DFT results

MS-B86bl run on TmFe2Si2 (space group I4/mmm) finished: net magnetization = 0.7 μB per atom
r²SCAN+rVV10 run on LaMoO4 (space group I4_1/amd) finished: net magnetization = 0.2 μB per atom
HSE03 run on Mn3Pt2Ni5 (space group Pmmm), (110) face, 8.4 Å thick finished: net magnetization = 1.7 μB per atom
LDA run on TiFeCoGa (space group F-43m), (110) face, 8.1 Å thick finished: net magnetization = 0.0 μB per atom